Calculated properties

When S replacing Ru at the coincidence interface between RuAl(110) and Ti(0001) (substituting for Ru 0.1 Å from the interface plane, one solute atom per 1.26 nm², matched at 10:18 surface cells, rotated by 5.3°, Ti strained by -2.2% and -4.2%) is calculated with r2SCAN meta-GGA (remark: not checked against measurements; an idealized interface, with no sites tried inside the Ti; the solute relaxes over 1 Å off that site), the segregation energy from a substitutional site in bulk RuAl (negative if bound) is -0.98 eV.
We ran DFT (PBEsol) on substitutional Al on Ru sites at the RuAl(110)/TiN(111) interface (Ti-terminated TiN) (one antisite atom per 1.64 nm², matched at 13:21 surface cells, rotated by 11.3°, TiN strained by 1.7% and -1.2%) (remark: not checked against measurements; an idealized interface, with no sites tried inside the TiN) and found that its segregation energy from a substitutional site in bulk RuAl (negative if bound) (most stable site) is -0.29 eV.
We ran r2SCAN meta-GGA on Sn substituting for Al at the Σ3 (112)[1-10] symmetric tilt grain boundary in CsCl-type RuAl (substituting on the most compressed Al site, one solute atom per 0.87 nm²) (remark: not checked against measurements; the host has moments that may be an artifact) and found that its segregation energy from a substitutional site in bulk RuAl (negative if bound) is 0.04 eV.
When P substituting for Ru at the metastable form of the coincidence interface of RuAl(110) with O-terminated α-quartz SiO2(0001) (one solute atom per 1.26 nm², matched at 10:6 surface cells, rotated by 0°, SiO2 strained by 1.1% and -1%) is calculated with r2SCAN meta-GGA (remark: not checked against measurements; an idealized interface, with no sites tried inside the SiO2; the partner has distorted; the clean interface may be only metastable; the host has moments that may be an artifact; the interface was relaxed in a higher electronic state), the segregation energy from a substitutional site in bulk RuAl (negative if bound) (most stable site) is -3.84 eV.
When Si substituting for Ru at the coincidence interface of RuAl(110) with Si-terminated 3C-SiC(111) (substituting for Ru 3.2 Å from the interface plane, one solute atom per 1.64 nm², matched at 13:20 surface cells, rotated by 16.1°, SiC strained by 0.8% and -1.3%) is calculated with r2SCAN meta-GGA (remark: not checked against measurements; an idealized interface, with no sites tried inside the SiC; the host has moments that may be an artifact), the segregation energy from a substitutional site in bulk RuAl (negative if bound) is -0.43 eV.